Computed values

When cubic In2O3 (space group Ia-3) in which Hf replaces 3.12% of the In atoms (9.5×10²⁰ cm⁻³) (r2SCAN cell dimensions of the dopant-free crystal, periodic neutral dopants on 6-coordinate sites with O ligands, local point group 2, spin-orbit effects excluded) is calculated with HSE06 on r2SCAN geometries (remark: not checked against measurements; another form is close in energy, and other methods may prefer it), the band velocity at EF normalised to the undoped value after correction for band folding by the dopant array is 0.99, the unfolded spectral weight at the Fermi level is 98 %, the site-projected band weight on Hf (Fermi surface) is 0.6 % and the host band weight on the substitution site before doping (at the Fermi surface) is 1.6 %.

When B-doped diamond (Fd-3m) with [B] = 2.8×10²¹ cm⁻³ (1.56 at.% on C sites) (periodic dopants in charge state q = 0, undoped lattice parameters from r2SCAN, w/o SOC) is calculated with r2SCAN (remark: not checked against measurements), the band velocity at EF normalised to the undoped value after correction for band folding by the dopant array is 0.98, the unfolded spectral weight at the Fermi level is 90 %, the site-projected band weight on B (Fermi surface) is 5.3 % and the host band weight on the substitution site before doping (at the Fermi surface) is 1.6 %.

We ran TASK on r2SCAN geometries on SnO2:S (P42/mnm, 2.08% of the O sublattice, [S] = 1.1×10²¹ cm⁻³) (periodic array of neutral dopants, at the undoped r2SCAN lattice, site symmetry m, no spin-orbit coupling) (remark: not checked against measurements; another form is close in energy, and other methods may prefer it) and found that its folding-corrected conduction band slope dE/dk relative to the undoped band's, at the energy one electron per dopant would fill up to is 1, its retained spectral weight (unfolded conduction band, at the level for 1 electron/dopant) is 96 %, its contribution of sulfur orbitals to the conduction band at the hypothetical Fermi surface for one electron per dopant is 1.7 % and its projection of the pristine host conduction band onto the atom the dopant replaces, at the Fermi energy assuming one electron per dopant is 0.9 %.

When Se-doped GaAs (F-43m, 8.1×10²⁰ cm⁻³, 3.7% of As sites substituted) (periodic dopants in charge state q = 0, undoped lattice parameters from r2SCAN, w/o SOC) is calculated with LAK on r2SCAN geometries (remark: not checked against measurements), the band velocity at EF normalised to the undoped value after correction for band folding by the dopant array is 0.96, the unfolded spectral weight at the Fermi level is 94 %, the site-projected band weight on Se (Fermi surface) is 4.5 % and the host band weight on the substitution site before doping (at the Fermi surface) is 1.4 %.

When diamond-structure Ge (Fd-3m) in which C replaces 1.56% of the atoms (N_C = 6.8×10²⁰ cm⁻³) (non-SOC calculation, ordered array of neutral impurities, host at its undoped r2SCAN lattice constants, conduction band edge defined at L) is calculated with TASK on r2SCAN geometries (remark: not checked against measurements), the folding-corrected conduction band slope dE/dk relative to the undoped band's, at the energy one electron per dopant would fill up to is 0.87, the retained spectral weight (unfolded conduction band, at the level for 1 electron/dopant) is 77 %, the contribution of carbon orbitals to the conduction band at the hypothetical Fermi surface for one electron per dopant is 5.3 % and the projection of the pristine host conduction band onto the atom the dopant replaces, at the Fermi energy assuming one electron per dopant is 1.6 %.

We ran TASK on r2SCAN geometries on diamond-structure Ge (Fd-3m) in which In replaces 0.463% of the atoms (N_In = 2.0×10²⁰ cm⁻³) (non-SOC calculation, ordered array of neutral impurities, host at its undoped r2SCAN lattice constants, conduction band edge defined at L) (remark: not checked against measurements) and found that its band velocity at EF normalised to the undoped value after correction for band folding by the dopant array is 0.98, its unfolded spectral weight at the Fermi level is 92 %, its site-projected band weight on In (Fermi surface) is 1.8 % and its host band weight on the substitution site before doping (at the Fermi surface) is 0.5 %.

When Sb-substituted beta-Ga2O3 (C2/m, Ga-site fraction 1.67%, dopant concentration 6.3×10²⁰ cm⁻³) (periodic neutral impurity centers of C1h symmetry, 6 O in the first coordination shell, pristine r2SCAN lattice vectors, non-SOC calculation) is calculated with TASK on r2SCAN geometries (remark: not checked against measurements; another form is close in energy, and other methods may prefer it), the folding-corrected conduction band slope dE/dk relative to the undoped band's, at the energy one electron per dopant would fill up to is 0.96, the retained spectral weight (unfolded conduction band, at the level for 1 electron/dopant) is 90 %, the contribution of antimony orbitals to the conduction band at the hypothetical Fermi surface for one electron per dopant is 1.4 % and the projection of the pristine host conduction band onto the atom the dopant replaces, at the Fermi energy assuming one electron per dopant is 0.9 %.

We ran HSE06 on r2SCAN+rVV10 geometries on hexagonal WSe2 (2H, P63/mmc) with 6.25% As occupancy of the Se site (2.0×10²¹ As atoms/cm³) (layered bulk crystal, periodic neutral dopants, pristine r2SCAN+rVV10 cell, no SOC) (remark: not checked against measurements) and found that its band velocity at EF normalised to the undoped value after correction for band folding by the dopant array is 1.09, its unfolded spectral weight at the Fermi level is 81 %, its site-projected band weight on As (Fermi surface) is 7.4 % and its host band weight on the substitution site before doping (at the Fermi surface) is 1.6 %.

When Si-doped InP (F-43m, 7.3×10²⁰ cm⁻³, 3.7% of P sites substituted) (periodic doping, neutral charge state, lattice vectors held at pristine r2SCAN+rVV10 values, SOC off) is calculated with r2SCAN (remark: not checked against measurements), the band velocity at EF normalised to the undoped value after correction for band folding by the dopant array is 0.99, the unfolded spectral weight at the Fermi level is 75 %, the site-projected band weight on Si (Fermi surface) is 9.4 % and the host band weight on the substitution site before doping (at the Fermi surface) is 2.7 %.

When ZnO (space group P63mc) doped with 1.2×10²¹ cm⁻³ H (2.78% of the O sublattice) (non-SOC calculation, ordered array of charge-neutral dopants, undoped r2SCAN cell parameters, dopant point group 3m) is calculated with HSE06 on r2SCAN geometries (remark: not checked against measurements; another form is close in energy, and other methods may prefer it), the band velocity at EF normalised to the undoped value after correction for band folding by the dopant array is 0.88, the unfolded spectral weight at the Fermi level is 86 %, the site-projected band weight on H (Fermi surface) is 0.8 % and the host band weight on the substitution site before doping (at the Fermi surface) is 1.5 %.

When tin-doped R3m InGaZnO4 with a dopant concentration of 1.4×10²¹ cm⁻³ (11.1% of the gallium sites) (crystal with separate Ga and Zn layers, neutral dopants in a periodic supercell, undoped r2SCAN lattice parameters, without SOC) is calculated with r2SCAN (remark: not checked against measurements), the band velocity at EF normalised to the undoped value after correction for band folding by the dopant array is 0.99, the unfolded spectral weight at the Fermi level is 90 %, the site-projected band weight on Sn (Fermi surface) is 7.5 % and the host band weight on the substitution site before doping (at the Fermi surface) is 1.8 %.

We ran r2SCAN on GaN:Te (P6_3mc, N_Te = 6.1×10²⁰ cm⁻³, substitutional on 1.39% of the N sublattice) (periodic dopants in charge state q = 0, undoped lattice parameters from r2SCAN, w/o SOC) (remark: not checked against measurements) and found that its band velocity at EF normalised to the undoped value after correction for band folding by the dopant array is 0.99, its unfolded spectral weight at the Fermi level is 94 %, its site-projected band weight on Te (Fermi surface) is 0.5 % and its host band weight on the substitution site before doping (at the Fermi surface) is 0.9 %.

We ran TASK on r2SCAN geometries on Be-doped InP (F-43m, 7.3×10²⁰ cm⁻³, 3.7% of In sites substituted) (periodic doping, neutral charge state, lattice vectors held at pristine r2SCAN+rVV10 values, SOC off) (remark: not checked against measurements) and found that its band velocity at EF normalised to the undoped value after correction for band folding by the dopant array is 0.97, its unfolded spectral weight at the Fermi level is 98 %, its site-projected band weight on Be (Fermi surface) is 0.4 % and its host band weight on the substitution site before doping (at the Fermi surface) is 0.9 %.

When Ta-doped InGaZnO4 (R3m, 6.25% of Ga sites, 7.7×10²⁰ cm⁻³) (crystal with separate Ga and Zn layers, neutral dopants in a periodic supercell, undoped r2SCAN lattice parameters, without SOC) is calculated with r2SCAN (remark: not checked against measurements), the band velocity at EF normalised to the undoped value after correction for band folding by the dopant array is 0.98, the unfolded spectral weight at the Fermi level is 97 %, the site-projected band weight on Ta (Fermi surface) is 1.6 % and the host band weight on the substitution site before doping (at the Fermi surface) is 1.0 %.

When β-Ga2O3 (space group C2/m) doped with 1.6×10²¹ cm⁻³ Al (4.17% substitution on the Ga sublattice) (periodic neutral impurity centers of C1h symmetry, 6 O in the first coordination shell, pristine r2SCAN lattice vectors, non-SOC calculation) is calculated with r2SCAN (remark: not checked against measurements; another form is close in energy, and other methods may prefer it), the folding-corrected conduction band slope dE/dk relative to the undoped band's, at the energy one electron per dopant would fill up to is 0.99, the retained spectral weight (unfolded conduction band, at the level for 1 electron/dopant) is 99 %, the contribution of aluminum orbitals to the conduction band at the hypothetical Fermi surface for one electron per dopant is 0.6 % and the projection of the pristine host conduction band onto the atom the dopant replaces, at the Fermi energy assuming one electron per dopant is 2.0 %.

When V-doped 2H-MoS2 (P63/mmc) with 2% of Mo sites substituted (3.7×10²⁰ cm⁻³) (layered bulk crystal, periodic neutral dopants, pristine r2SCAN+rVV10 cell, no SOC) is calculated with LAK on r2SCAN+rVV10 geometries (remark: not checked against measurements), the band velocity at EF normalised to the undoped value after correction for band folding by the dopant array is 0.97, the unfolded spectral weight at the Fermi level is 86 %, the site-projected band weight on V (Fermi surface) is 6.5 % and the host band weight on the substitution site before doping (at the Fermi surface) is 1.4 %.

We ran r2SCAN on germanium (space group Fd-3m) with a substitutional carbon concentration of 1.4×10²¹ atoms/cm³ (3.12 at.%) (non-SOC calculation, ordered array of neutral impurities, host at its undoped r2SCAN lattice constants, conduction band edge defined at L) (remark: not checked against measurements; the doped cell is a semimetal) and found that its folding-corrected conduction band slope dE/dk relative to the undoped band's, at the energy one electron per dopant would fill up to is 0.93, its retained spectral weight (unfolded conduction band, at the level for 1 electron/dopant) is 75 %, its contribution of carbon orbitals to the conduction band at the hypothetical Fermi surface for one electron per dopant is 5.7 % and its projection of the pristine host conduction band onto the atom the dopant replaces, at the Fermi energy assuming one electron per dopant is 3.1 %.

We ran r2SCAN on SiGe:Pb (F-43m, [Pb] = 1.5×10²¹ cm⁻³, 6.25% of the Si sublattice) (ordered-alloy model without spin-orbit coupling, periodic arrangement of neutral dopant atoms, undoped bulk r2SCAN cell dimensions) (remark: not checked against measurements) and found that its folding-corrected conduction band slope dE/dk relative to the undoped band's, at the energy one electron per dopant would fill up to is 1.01, its retained spectral weight (unfolded conduction band, at the level for 1 electron/dopant) is 94 %, its contribution of lead orbitals to the conduction band at the hypothetical Fermi surface for one electron per dopant is 4.5 % and its projection of the pristine host conduction band onto the atom the dopant replaces, at the Fermi energy assuming one electron per dopant is 3.0 %.

When 2H-MoS2 (P63/mmc) with Ta on 2% of the Mo sites (3.7×10²⁰ cm⁻³) (bulk layered crystal, periodic array of neutral dopants, at the undoped r2SCAN+rVV10 lattice, no spin-orbit coupling) is calculated with LAK on r2SCAN+rVV10 geometries (remark: not checked against measurements), the band velocity at EF normalised to the undoped value after correction for band folding by the dopant array is 0.97, the unfolded spectral weight at the Fermi level is 87 %, the site-projected band weight on Ta (Fermi surface) is 3.0 % and the host band weight on the substitution site before doping (at the Fermi surface) is 1.4 %.

We ran TASK on r2SCAN geometries on Be-doped InP (F-43m, 3.1×10²⁰ cm⁻³, 1.56% of In sites substituted) (periodic doping, neutral charge state, lattice vectors held at pristine r2SCAN+rVV10 values, SOC off) (remark: not checked against measurements) and found that its band velocity at EF normalised to the undoped value after correction for band folding by the dopant array is 0.98, its unfolded spectral weight at the Fermi level is 98 %, its site-projected band weight on Be (Fermi surface) is 0.2 % and its host band weight on the substitution site before doping (at the Fermi surface) is 0.4 %.

When Si3Ge (P-4m2) doped with tin to 2.5×10²⁰ cm⁻³ (0.694% of the silicon sites) (ordered alloy, periodic array of neutral dopants, site beside 2 Si and 2 Ge, at the undoped r2SCAN lattice, site symmetry mm2, no spin-orbit coupling) is calculated with r2SCAN (remark: not checked against measurements; another form is close in energy, and other methods may prefer it), the folding-corrected conduction band slope dE/dk relative to the undoped band's, at the energy one electron per dopant would fill up to is 1, the retained spectral weight (unfolded conduction band, at the level for 1 electron/dopant) is 100 %, the contribution of tin orbitals to the conduction band at the hypothetical Fermi surface for one electron per dopant is 0.6 % and the projection of the pristine host conduction band onto the atom the dopant replaces, at the Fermi energy assuming one electron per dopant is 0.5 %.

When germanium (space group Fd-3m) with a substitutional tellurium concentration of 1.4×10²¹ atoms/cm³ (3.12 at.%) (non-SOC calculation, ordered array of neutral impurities, host at its undoped r2SCAN lattice constants, conduction band edge defined at L) is calculated with HSE06 on r2SCAN geometries (remark: not checked against measurements), the band velocity at EF normalised to the undoped value after correction for band folding by the dopant array is 1.02, the unfolded spectral weight at the Fermi level is 71 %, the site-projected band weight on Te (Fermi surface) is 12 % and the host band weight on the substitution site before doping (at the Fermi surface) is 3.1 %.

When Bi-doped SiGe (F-43m, 3.7×10²⁰ cm⁻³, 1.56% of Si sites substituted) (ordered-alloy model without spin-orbit coupling, periodic arrangement of neutral dopant atoms, undoped bulk r2SCAN cell dimensions) is calculated with r2SCAN (remark: not checked against measurements), the band velocity at EF normalised to the undoped value after correction for band folding by the dopant array is 0.95, the unfolded spectral weight at the Fermi level is 76 %, the site-projected band weight on Bi (Fermi surface) is 6.5 % and the host band weight on the substitution site before doping (at the Fermi surface) is 0.7 %.

When SiGe (F-43m) with In on 0.926% of the Si sites (2.2×10²⁰ cm⁻³) (ordered alloy, periodic array of neutral dopants, at the undoped r2SCAN lattice, no spin-orbit coupling) is calculated with r2SCAN (remark: not checked against measurements), the band velocity at EF normalised to the undoped value after correction for band folding by the dopant array is 0.95, the unfolded spectral weight at the Fermi level is 83 %, the site-projected band weight on In (Fermi surface) is 3.3 % and the host band weight on the substitution site before doping (at the Fermi surface) is 0.4 %.

When zinc-blende SiC (3C, F-43m) containing 7.6×10²⁰ Sn atoms/cm³ in place of 1.56% of the Si atoms (periodic dopants in charge state q = 0, undoped lattice parameters from r2SCAN, w/o SOC) is calculated with TASK on r2SCAN geometries (remark: not checked against measurements), the folding-corrected conduction band slope dE/dk relative to the undoped band's, at the energy one electron per dopant would fill up to is 0.99, the retained spectral weight (unfolded conduction band, at the level for 1 electron/dopant) is 99 %, the contribution of tin orbitals to the conduction band at the hypothetical Fermi surface for one electron per dopant is 1.9 % and the projection of the pristine host conduction band onto the atom the dopant replaces, at the Fermi energy assuming one electron per dopant is 1.1 %.

We ran TASK on r2SCAN geometries on cubic In2O3 (space group Ia-3) in which Sn replaces 3.12% of the In atoms (9.5×10²⁰ cm⁻³) (r2SCAN cell dimensions of the dopant-free crystal, periodic neutral dopants on 6-coordinate sites with O ligands, local point group -3, spin-orbit effects excluded) (remark: not checked against measurements; another form is close in energy, and other methods may prefer it) and found that its band velocity at EF normalised to the undoped value after correction for band folding by the dopant array is 1, its unfolded spectral weight at the Fermi level is 98 %, its site-projected band weight on Sn (Fermi surface) is 3.3 % and its host band weight on the substitution site before doping (at the Fermi surface) is 1.7 %.

We ran LAK on r2SCAN geometries on Sb-doped InGaZnO4 (R3m, 6.25% of Ga sites, 7.7×10²⁰ cm⁻³) (crystal with separate Ga and Zn layers, neutral dopants in a periodic supercell, undoped r2SCAN lattice parameters, without SOC) (remark: not checked against measurements) and found that its folding-corrected conduction band slope dE/dk relative to the undoped band's, at the energy one electron per dopant would fill up to is 0.90, its retained spectral weight (unfolded conduction band, at the level for 1 electron/dopant) is 77 %, its contribution of antimony orbitals to the conduction band at the hypothetical Fermi surface for one electron per dopant is 4.0 % and its projection of the pristine host conduction band onto the atom the dopant replaces, at the Fermi energy assuming one electron per dopant is 1.0 %.

We ran TASK on r2SCAN geometries on SiGe (F-43m) with C on 1.56% of the Si sites (3.7×10²⁰ cm⁻³) (ordered alloy, periodic array of neutral dopants, at the undoped r2SCAN lattice, no spin-orbit coupling) (remark: not checked against measurements) and found that its folding-corrected conduction band slope dE/dk relative to the undoped band's, at the energy one electron per dopant would fill up to is 0.94, its retained spectral weight (unfolded conduction band, at the level for 1 electron/dopant) is 63 %, its contribution of carbon orbitals to the conduction band at the hypothetical Fermi surface for one electron per dopant is 7.0 % and its projection of the pristine host conduction band onto the atom the dopant replaces, at the Fermi energy assuming one electron per dopant is 0.7 %.

When germanium (space group Fd-3m) with a substitutional bismuth concentration of 1.4×10²¹ atoms/cm³ (3.12 at.%) (non-SOC calculation, ordered array of neutral impurities, host at its undoped r2SCAN lattice constants, conduction band edge defined at L) is calculated with HSE06 on r2SCAN geometries (remark: not checked against measurements), the band velocity at EF normalised to the undoped value after correction for band folding by the dopant array is 1.01, the unfolded spectral weight at the Fermi level is 85 %, the site-projected band weight on Bi (Fermi surface) is 8.6 % and the host band weight on the substitution site before doping (at the Fermi surface) is 3.1 %.

When ZnO (P63mc) with Ge on 1.39% of the Zn sites (5.9×10²⁰ cm⁻³) (periodic array of neutral dopants, at the undoped r2SCAN lattice, no spin-orbit coupling) is calculated with LAK on r2SCAN geometries (remark: not checked against measurements), the band velocity at EF normalised to the undoped value after correction for band folding by the dopant array is 1, the unfolded spectral weight at the Fermi level is 94 %, the site-projected band weight on Ge (Fermi surface) is 1.8 % and the host band weight on the substitution site before doping (at the Fermi surface) is 0.6 %.

We ran LAK on r2SCAN geometries on Si-doped InAs (F-43m, 5.6×10²⁰ cm⁻³, 3.12% of In sites substituted) (periodic doping, neutral charge state, lattice vectors held at pristine r2SCAN+rVV10 values, SOC off) (remark: not checked against measurements) and found that its band velocity at EF normalised to the undoped value after correction for band folding by the dopant array is 0.96, its unfolded spectral weight at the Fermi level is 75 %, its site-projected band weight on Si (Fermi surface) is 3.1 % and its host band weight on the substitution site before doping (at the Fermi surface) is 1.9 %.

When SnO2:Ge (P42/mnm, 6.25% of the Sn sublattice, [Ge] = 1.7×10²¹ cm⁻³) (periodic dopants in charge state q = 0, undoped lattice parameters from r2SCAN, w/o SOC) is calculated with LAK on r2SCAN geometries (remark: not checked against measurements), the folding-corrected conduction band slope dE/dk relative to the undoped band's, at the energy one electron per dopant would fill up to is 1, the retained spectral weight (unfolded conduction band, at the level for 1 electron/dopant) is 98 %, the contribution of germanium orbitals to the conduction band at the hypothetical Fermi surface for one electron per dopant is 4.0 % and the projection of the pristine host conduction band onto the atom the dopant replaces, at the Fermi energy assuming one electron per dopant is 3.4 %.